Calculated properties

CoPd(10-10) slab (space group R-3m, no. 166), 4.6 Å film; MACE-MPA-0 (machine-learned potential); specific surface energy: 1.64 J m-2
YIn3N4 (space group Pm-3m, no. 221); r2SCAN meta-GGA; electronic density of states near the Fermi level (within about 0.4 eV): 0.015 states/eV per atom
hexagonal ReB2(10-10) slab (space group P6_3/mmc, no. 194), 5.0 Å film; MACE-MPA-0 (machine-learned potential); specific surface energy: 2.50 J m-2
PdZnAl4 (space group I422, no. 97); DFT (PBE) (remark: without LO-TO splitting); highest phonon wavenumber at q = 0 (without LO–TO splitting): 309 cm^-1
Mn5O8 (space group C2/m), neutral H interstitial, 26-atom cell; HSE06 hybrid DFT (remark: doubtful: this method may have relaxed the cell to another structure than the given one); computed width of the largest electronic gap close to E_F: 1.149 eV; computed energy separation between the highest filled and lowest empty states: 1.149 eV; net μ_spin per cell: 1 Bohr magnetons; largest local magnetic moment (spin contribution): 3.957 Bohr magnetons
beta-Ga2O3 (space group C2/m), (001) surface, 11.3 Å film; SevenNet-l3i5 (machine-learned potential); specific surface energy: 0.98 J m-2
MgCdTe2 (space group R3m), neutral Te-on-Mg antisite, 28-atom cell, from the pure elements; DFT (PBE); E_f: 2.98 eV
BAl3N4 (space group P-43m, no. 215), B-site Co (CoB), 1 in 4; DFT-LDA; a: 4.215 Å; average distance from the dopant site to its 4 nearest neighbors: 1.921 Å; relative variation of the volume per atom: 3.400 %
KInP2S7 (space group C2, no. 5), neutral S vacancy (VS) (site 2 of 4), 33-atom cell; DFT (PBE); maximum host-atom displacement Δr_max: 0.907 Å
ZnSnO3 (space group C2/m); DFT (PBEsol); compression modulus: 129 GPa
Ba-122 (BaFe2As2), (101) face, 3.7 Å film; MACE-MPA-0 (machine-learned potential); specific surface energy: 0.95 J m-2
PtNiGe2 (space group P2_1/m, no. 11); DFT (PBEsol); formation energy from the elements: -0.45 eV per atom
HfZrTi2O8 (space group I-4m2), (100) surface, 3.4 Å film; DFT (PBEsol); electron affinity (EA): 3.80 eV
awaruite (Ni3Fe), (111) face, 4.0 Å film; DFT-LDA; net spin moment: 1.15 μB per atom
RuFe2Ni (space group P4/mmm, no. 123); PET-OMat-S (machine-learned potential) (remark: doubtful: it relaxed to a cell whose proportions differ from the given one's by over 8%); volume: 12.4 A^3/atom
InBTeF4(110) slab (space group F-43m, no. 216), 10.9 Å film; DFT (PBE) (remark: doubtful: the cells may differ in a second way, such as a distortion that only some of them made, so their differences needn't come from the stated change); ionization potential (IP): 7.62 eV
Sc3B5N8 (space group Cm); DFT (PBEsol) (remark: doubtful); electron effective mass m*: 1.14 m_e
Cd2Zn2TeSe3 (space group Fmm2, no. 42); Stillinger-Weber (force field); compression modulus: 60 GPa
α-Si3N4 (space group P31c), neutral N vacancy (site 4 of 4), 28-atom cell; DFT (PBEsol); net μ_spin per cell: 1 Bohr magnetons; largest local magnetic moment (spin contribution): 0.053 Bohr magnetons
NaCl-type BaO(001) slab, 5.5 Å film; DFT-LDA (remark: doubtful: it includes the strain energy of another functional's geometry); specific surface energy: 0.39 J m-2
PdNiSi4 (space group R-3m, no. 166), neutral Si vacancy (VSi) (10-fold site), 24-atom cell; DFT (PBEsol); average outward relaxation of the first-neighbor shell around the defect: -0.029 Å; maximum host-atom displacement Δr_max: 0.117 Å
ZrFePdSi2 (space group I-4m2, no. 119); DFT (PBE); formation energy from the elements: -0.67 eV per atom
AlGa2N3(100) slab (space group Imm2, no. 44), 9.5 Å film; r2SCAN meta-GGA; ionization potential (IP): 5.92 eV
SrZrAl2Ge2 (space group Imm2), (010) surface, 6.4 Å film; DFT (PBE); work function Φ: 3.74 eV